Simulation summary

- a free-standing (100) film of 8 cation layers cut from tetragonal (P42/nmc) ZrO2, indexed on a 3.6 × 3.6 × 5.2 Å cell, with 3 × (O added as a peroxide) on each face per 37 Å² cell: one-shot HSE06 on r2SCAN+rVV10 orbitals and geometries (remark: this method missed its lab check; it may have no barrier to the lower form; only metastable; the k-mesh can miss a band edge) ionisation energy (from the bulk band edge, mean of both faces) 7.58 eV
- freestanding (100)-oriented cubic Fm-3m HfO₂ thin film with a thickness of 5 cation layers, clean slab with symmetry constraints: one-shot HSE06 on r2SCAN+rVV10 orbitals and geometries (remark: this method missed its lab check; keeps its phase only while its symmetry is held; the k-mesh can miss a band edge) ionisation energy (from the bulk band edge, mean of both faces) 8.76 eV